Computed values

According to BEEF-vdW, ReWS3Te in P3m1, no. 156 has a volume of 20.7 Å³ per atom.

According to PET-OMat-S (machine-learned potential), InCd2AgS4 in I-42m, no. 121 (under biaxial strain of -4.5% in the (001) plane, other dimensions fixed) has an energy relative to the unstrained cell of 40.59 meV/atom and a mean in-plane stress, positive in tension of -6.238 GPa.

According to r2SCAN meta-GGA, PbMgF6 in R-3, no. 148 (remark: doubtful) has a lattice constant a of 5.185 Å. In experiments on it, a = 5.25, c = 13.96 Å (LiSbF6 type, 298 K).

At the HSEsol level, RbCsGeBr4 in I4mm, no. 107 (-2% equibiaxial strain in (110)) shows a theoretical smallest direct gap of 1.593 eV.

According to DFT (PBEsol), ZrNb3C2N2 in P3m1 has a formation energy of -0.78 eV per atom.

According to DFT (PBEsol), SiW in P4/nmm has a volume of 13.9 Å³ per atom.

According to DFT (PBEsol), Li2RbCsI4 in Imm2, no. 44 has a formation energy of -1.52 eV per atom.

According to DFT (PBEsol), BeCd3N2O in P4/mmm, no. 123 has a lowest optical phonon at the zone centre (negative if imaginary) of 62.96 cm⁻¹.

At the r²SCAN+D3(BJ)-ATM level, thortveitite (Sc2Si2O7) in C2/m (+3% biaxial strain in the (100) plane, other dimensions held) shows a lowest optical phonon at the zone centre (negative if imaginary) of 146.0 cm⁻¹, a mean electronic relative permittivity of 3.340 and a long-wavelength refractive index (mean over directions) of 1.828. When unstrained Sc2Si2O7 (thortveitite, C2/m) is measured, the refractive index is 1.793 (single crystal, at 589 nm, middle principal value).

According to DFT (PBEsol), InAl2B2N5 in Imm2 (+3% uniaxial strain along [001], other dimensions held) has a lowest optical phonon at the zone centre (negative if imaginary) of 128.8 cm⁻¹.

According to PET-OMat-S (machine-learned potential), NaTlBa2Br6 in R3 has a formation energy of -1.92 eV per atom.

According to DFT (PBEsol), InCu4Ca in F-43m, no. 216 has a lowest optical phonon at the zone centre (negative if imaginary) of 107.3 cm⁻¹.

At the MACE-MPA-0 (machine-learned potential) level, W2SO5 in P4mm, no. 99 (+1.5% equibiaxial strain in (110)) (remark: doubtful: it relaxed to a cell whose proportions differ from the given one's by over 8%; without LO-TO splitting) shows a highest zone-center phonon of 1001 cm⁻¹.

According to DFT-LDA, RuHf3N4 in Cmmm, no. 65 (remark: doubtful: it relaxed to a cell whose proportions differ from the given one's by over 8%) has a density of states within about 0.2 eV of the Fermi level of 0.598 states/eV per atom.

At the PBEsol+DMFT level, MnSeTe in P3m1 shows a largest lasting moment of a d shell in the paramagnet of 3.269 μB and a largest instantaneous moment of a d shell of 3.484 μB.

At the DFT (PBEsol) level, TiCdTeO6 in P312, no. 149 shows an electron effective mass of 0.43 electron masses.

According to DFT (PBEsol), Nb5Hf in Cmmm, no. 65 (pressurized to 7.5 GPa) has a density of states within about 0.2 eV of the Fermi level of 1.406 states/eV per atom.

According to HSE06 hybrid DFT, FeCa2BaO5 in Immm, no. 71 has a volume of 13.4 Å³ per atom.

According to HSE06 hybrid DFT, TiInNaF6 in P312, no. 149 has a lowest optical phonon at the zone centre (negative if imaginary) of 44.88 cm⁻¹.

At the DFT (PBEsol) level, Co5Pt in Cmmm shows a volume of 11.3 Å³ per atom.

At the DFT (PBEsol) level, BiSb5As3Se3 in Cm, no. 8 shows a mean distance from Bi to its 6 nearest neighbours of 2.973 Å and a mean distance from Sb to its 6 nearest neighbours of 2.924 Å.

At the HSE06 hybrid DFT level, Tl3PS3 in R3m, no. 160 shows a theoretical smallest direct gap of 1.771 eV.

At the DFT (PBEsol) level, MoN2 in Fd-3m shows a lowest optical phonon at the zone centre (negative if imaginary) of 70.04 cm⁻¹.

At the r2SCAN meta-GGA level, Mg2CaH6 in P4/mmm, no. 123 (remark: without LO-TO splitting) shows a highest zone-center phonon of 1773 cm⁻¹.

According to PET-MAD-S 1.6 (machine-learned potential), In3ZnPTeSe3 in P1, no. 1 has a bulk modulus of 34 GPa.

According to DFT (PBEsol), V4CN in P-3m1, no. 164 has a volume of 10.4 Å³ per atom.

At the TM level, Zn2Mg3Se2Te3 in R3m, no. 160 shows a hole mass (harmonic mean over directions) of 0.344 m_e.

At the DFT (PBEsol) level, Fe5Ru in C2/m shows a theoretical band gap of 0.00 eV.

According to DFT (PBEsol), Cd2RuTi3 in P4/mmm, no. 123 has a bulk modulus of 127 GPa.

At the DFT (PBEsol) level, SnCuAgZr in F-43m, no. 216 (remark: without LO-TO splitting) shows a highest zone-center phonon of 156 cm⁻¹.

At the HSE06 hybrid DFT level, AlMoMnW in F-43m, no. 216 shows a formation energy of 0.03 eV per atom.

According to WC, LaCuPb in P63mc has a density of states within about 0.2 eV of the Fermi level of 0.195 states/eV per atom.